1. sodium iron cobalt arsenide (Na<sub>3</sub>Fe<sub>2</sub>Co<sub>10</sub>As<sub>36</sub>) (space group P-3): DFT (r2SCAN) volume 16.5 Å³ per atom
2. Ac<sub>3</sub>Ni<sub>4</sub>Rh<sub>2</sub>B<sub>6</sub>C<sub>3</sub> (space group I4/mmm): DFT-PBEsol volume 12.4 Å³ per atom
3. Bi2InTe3 (space group P-3m1): r2SCAN+rVV10 volume 32.7 Å³ per atom
4. ordered Ba<sub>0.25</sub>Sr<sub>2.75</sub>Fe<sub>2</sub>O<sub>6</sub> (space group Cm): r2SCAN+U volume 14.0 Å³ per atom